First-principles data

PET-OMat-S (machine-learned potential) predicts that the Ru-Ni-Al compound RuNi<sub>2</sub>Al<sub>3</sub> (P4/mmm) has an incompressibility of 167 GPa. DFT (PBEsol) predicts that neutral antisite gold on the silver sublattice (Au<sub>Ag</sub>) in Ba-Au-Ag compound Ba<sub>8</sub>AuAg<sub>3</sub> (R-3m) (24-atom cell) has a DOS within ~0.4 eV of E<sub>F</sub> of 1.006 states/eV per atom. HSE06 hybrid DFT gives Sc2HfCu (P4/mmm) a DOS within ~0.2 eV of E<sub>F</sub> of 0.815 states/eV per atom and an average Fermi velocity of 3.297 10⁵ m/s. r²SCAN+D3(BJ)-ATM predicts that a (110) slab of Sc-Au-Ga compound Sc<sub>4</sub>AuGa<sub>3</sub> (P4/mmm) (11.8 Å film) has a DOS within ~0.2 eV of E<sub>F</sub> of 0.704 states/eV per atom. rev-vdW-DF2 predicts that the palladium nickel silicide Pd<sub>3</sub>NiSi<sub>4</sub> (Pm) has a DOS within ~0.4 eV of E<sub>F</sub> of 0.298 states/eV per atom. Experiment gives Cu9Al4 (P-43m) a = 8.68 Å (simple cubic). r2SCAN meta-GGA gives gamma-Cu<sub>9</sub>Al<sub>4</sub> an a of 8.624 Å. DFT (PBEsol) predicts that a substitutional arsenic impurity at the nitrogen site (As<sub>N</sub>) (site 2 of 4) in HfZr<sub>4</sub>CN<sub>4</sub> (I4mm) (1 in 20) has a DOS within ~0.4 eV of E<sub>F</sub> of 0.284 states/eV per atom. r²SCAN+rVV10 gives a substitutional lead impurity at the zinc site (Pb<sub>Zn</sub>) in ZnAl<sub>2</sub>O<sub>4</sub> spinel (Fd-3m) (1 in 4) (remark: doubtful: it includes the strain energy of another functional's geometry) a ΔE<sub>sub</sub> of 4.10 eV. r2SCAN meta-GGA gives neutral antisite cobalt on the arsenic sublattice (Co<sub>As</sub>) in CoAsO<sub>4</sub> (Pnc2) (48-atom cell) an average outward displacement of the defect's nearest neighbors of 0.039 Å and a maximum displacement of a host atom from its unrelaxed position of 0.070 Å. r2SCAN meta-GGA predicts that the InGa<sub>2</sub>N<sub>2</sub>As(010) surface (Imm2) (5.4 Å film) (remark: doubtful) has a work function of 4.06 eV. WC predicts that the indium tin molybdenum oxide In<sub>2</sub>SnMoO<sub>8</sub> (Cmmm) has an effective mass of electrons of 0.49 mₑ. r²SCAN+rVV10 gives a substitutional silver impurity at the germanium site (Ag<sub>Ge</sub>) in GeSe<sub>2</sub> (I-42d) (1 in 10) a ΔE<sub>sub</sub> of 2.86 eV. DFT (PBEsol) predicts that a neutral Sc vacancy (site 1 of 3) in Sc5NO5 (C2/m) (33-atom cell) has a DOS within ~0.4 eV of E<sub>F</sub> of 0.198 states/eV per atom. DFT (PBEsol) gives P substituting for Ge (next to 2 Ge and 2 Si) in Sn3Ge4Si5 (Pm) (1 in 8) a DOS within ~0.4 eV of E<sub>F</sub> of 0.151 states/eV per atom. r2SCAN meta-GGA predicts that the aluminum silicide Al<sub>8</sub>Si (I4/mmm) has an a of 8.390 Å, a unit cell dimension c of 3.994 Å, a calculated density of 2.881 g cm⁻³, an average nearest-neighbor distance ⟨d<sub>NN</sub>⟩ of 2.786 Å and a shortest interatomic distance of 2.784 Å. DFT (PBEsol) predicts that the sodium rhenium iodide Na<sub>2</sub>ReI<sub>6</sub> (P-31m) (remark: not the ground state; doubtful) has a m<sub>h</sub>* (harmonic average over directions) of 1.264 mₑ. SCAN+rVV10 gives the (100) surface of Al5P4Sb (I-4) (17.7 Å film) a theoretical minimum direct energy gap of 1.304 eV. MACE-MPA-0+D3(BJ) (machine-learned potential) predicts that Zr3Ti2S10 (C2/m) has a ΔE<sub>f</sub> of -1.52 eV/atom. N12 predicts that a neutral interstitial hydrogen atom (H<sub>i</sub>) in Ta-Rh-Cu compound TaRhCu<sub>4</sub> (F-43m) (24-atom cell) has a DOS within ~0.4 eV of E<sub>F</sub> of 0.368 states/eV per atom. HISS gives a substitutional gold impurity at the palladium site (Au<sub>Pd</sub>) (12-fold site) in La-Pd-Cu compound LaPd<sub>8</sub>Cu<sub>4</sub> (C2/m) (1 in 16) a DOS within ~0.4 eV of E<sub>F</sub> of 0.234 states/eV per atom. r²SCAN+D3(BJ) gives WMo4Se10 (Cm) a ΔE<sub>f</sub> of -0.72 eV/atom. r²SCAN+rVV10 predicts that a substitutional bromine impurity at the oxygen site (Br<sub>O</sub>) (6-fold site) in cesium sodium titanium oxide CsNaTiO<sub>3</sub> (Cmcm) (1 in 24) (remark: doubtful: it relaxed to a cell whose proportions differ from the given one's by over 8%) has a M<sub>tot</sub> per cell of 1 μB and a highest spin magnetic moment among all atomic sites of 0.576 μB. r2SCAN meta-GGA predicts that a neutral iodine-site vacancy (V<sub>I</sub>) (site 1 of 3) in sodium lithium iodide Na<sub>4</sub>LiI<sub>5</sub> (R-3m) (30-atom cell, from the pure elements) has a formation energy E<sub>f</sub> of 4.01 eV. Measurements on ZnO (P63mc) find an ionisation energy of 7.7 eV (hole-blocking layer, quoted as HOMO level). r²SCAN+D3(BJ) predicts that a (001) slab of zinc oxide ZnO (Pnma) (10.4 Å film) has an ionization potential of 5.45 eV. MS-B86bl predicts that the (010) surface of MnCO3 (P2/c) (14.3 Å film) (remark: not the ground state) has an ionization potential of 5.31 eV. HISS predicts that a neutral sulfur-site vacancy (V<sub>S</sub>) in strontium scandium bismuth sulfide Sr<sub>2</sub>Sc<sub>2</sub>Bi<sub>2</sub>S (I4/mmm) (35-atom cell) has a DOS within ~0.4 eV of E<sub>F</sub> of 0.718 states/eV per atom. PET-MAD-S 1.6+D3(BJ) (machine-learned potential) gives CuAlSe2 (C2) a Hill shear modulus of 19.10 GPa, a Hill Young's modulus E<sub>H</sub> of 47.87 GPa and a Hill-averaged Poisson ratio of 0.253. r²SCAN+SOC predicts that a substitutional lutetium impurity at the molybdenum site (Lu<sub>Mo</sub>) in alpha-MoB<sub>2</sub> (P6/mmm) (25% Lu) has a DOS within ~0.4 eV of E<sub>F</sub> of 0.380 states/eV per atom. HSE06 hybrid DFT gives a substitutional arsenic impurity at the silicon site (As<sub>Si</sub>) (site 1 of 3) in niobium titanium silicide NbTi<sub>5</sub>Si<sub>6</sub> (Immm) (1 in 12) a ΔE<sub>sub</sub> of -0.10 eV. HSE06 hybrid DFT predicts that Hf6VAs2 (P-62m) (remark: doubtful: it includes the strain energy of another functional's geometry) has a ΔE<sub>f</sub> of -0.57 eV/atom. HSE06 hybrid DFT gives Cd<sub>3</sub>ZnSe<sub>3</sub>Te (R3m) a theoretical max. energy gap near E<sub>F</sub> of 1.483 eV and a theoretical E<sub>gap</sub> (HOMO-LUMO) of 1.483 eV. rVV10 gives a 2D form of BSe (Fmm2) (3 layers) an electron affinity χ of 3.33 eV.